Simulation summary

Compound & Symmetry & Functional & Remark & Net moment [μB per atom] \\
\hline
NaZr$_4$Cu$_2$Si$_4$P$_2$Se$_2$Cl & I4/mmm & r2SCAN+rVV10 & - & 0.00 \\
W$_3$BeB$_3$ & Cmcm & DFT (r2SCAN) & - & 0.00 \\
Zr$_3$Ru$_2$OsB$_3$ & Pmma & DFT (r2SCAN) & - & 0.00 \\
Ba$_{10}$(O$_2$)(PO$_4$)$_6$ & P$\bar{1}$ & DFT (r2SCAN) & - & 0.00 \\
ScBO & P$\bar{3}$m1 & r2SCAN+rVV10 & - & 0.00 \\
Li$_5$Nb$_4$SbF$_{30}$ & P3 & r2SCAN+rVV10 & - & 0.00 \\
Zn$_{13}$TiO$_{14}$ & P1 & DFT (r2SCAN) & the magnetic order is undecided & 0.04 \\
Rh2InP2 & I4/mmm & r2SCAN+rVV10 & - & 0.00 \\
Ti$_3$HCl$_5$ & Cm & rev-vdW-DF2 & - & 0.00 \\
V$_2$O$_5$ & P4$_2$/m & r2SCAN+D4 & - & 0.00 \\
Gd$_4$Cr$_4$SiO$_{20}$ & I4$_1$/a & DFT (r2SCAN) & the magnetic order is undecided & 0.00 \\
Sc$_{12}$AlSe$_{16}$ & P$\bar{4}$m2 & DFT (r2SCAN) & - & 0.00 \\